Calculated properties

Ga₂O₃ (amorphous), Ga atom (bonded to 4 O and 1 H; to 5 O without the defect; 1.92 Å from the defect) at an O vacancy holding one H (charge +1; as H on metal; the missing O was bonded to 3 Ga; nearest metals Ga at 1.9 Å, Ga at 2.0 Å, Ga at 2.4 Å, Ga at 2.8 Å and Ga at 3.6 Å) by HSE06 on r2SCAN geometries (remark: such values missed their lab check; a learned potential made the glass) -> NQCC C_Q for Ga-71 23.1 MHz
amorphous Ga-Zn oxide (Ga:Zn = 2:1), Ga atom (bonded to 4 O; 3.69 Å from the defect) at an O vacancy holding two H (charge 0; as two H on metals; the missing O was bonded to 2 Ga and 1 Zn; nearest metals Ga at 1.7 Å, Ga at 1.9 Å, Zn at 2.0 Å, Zn at 3.0 Å and Ga at 3.1 Å) by r2SCAN (remark: such values missed their lab check; a learned potential made the glass) -> NQCC C_Q for Ga-71 -23.6 MHz, ηQ 0.13
gallium zinc oxide (amorphous, 5 Ga per 1 Zn), Ga atom (bonded to 4 O; 3.01 Å from the defect) at an O vacancy (charge +2; the missing O was bonded to 3 Ga; nearest metals Ga at 1.5 Å, Ga at 2.0 Å, Ga at 2.8 Å, Ga at 3.0 Å and Ga at 3.4 Å) by LAK on r2SCAN geometries (remark: such values missed their lab check; a learned potential made the glass) -> NQCC C_Q for Ga-71 -22.5 MHz
amorphous In-Ga-Zn-O (In:Ga:Zn = 2:3:1), Ga atom (bonded to 4 O at 1.78 to 1.86 Å), defect-free, quenched sample 8 by r2SCAN (remark: such values missed their lab check; a learned potential made the glass) -> NQCC C_Q for Ga-71 19.4 MHz, ηQ 0.35
amorphous In-Ga oxide (In:Ga = 1:5), Ga atom (bonded to 4 O at 1.80 to 1.85 Å), defect-free, quenched sample 4 by HSE06 on r2SCAN geometries (remark: such values missed their lab check; a learned potential made the glass) -> NQCC C_Q for Ga-71 5.4 MHz
indium gallium oxide (amorphous, 1 In per 2 Ga), Ga atom (neighbours O at 1.80, 1.92 and 1.92 Å; H at 1.55 Å; nearest metal Ga at 2.85 Å; 1.55 Å from the defect) at an O vacancy holding one H (charge -1; as H on metal; the missing O was bonded to 2 In and 1 Ga; nearest metals In at 1.9 Å, In at 1.9 Å, Ga at 1.9 Å, In at 3.3 Å and Ga at 3.5 Å) by LAK on r2SCAN geometries (remark: such values missed their lab check; a learned potential made the glass; metals trap two of the electrons, and in HSE06 such forms are almost never as stable as charge +1) -> NQCC C_Q for Ga-71 32.8 MHz, ηQ 0.72
amorphous In-Ga-Zn-O (In:Ga:Zn = 1:4:1), Ga atom (bonded to 4 O at 1.82 to 1.93 Å), defect-free, quenched sample 6 by r2SCAN (remark: such values missed their lab check; a learned potential made the glass; the sign means little, as η is near 1) -> NQCC C_Q for Ga-71 -19.5 MHz, ηQ 0.94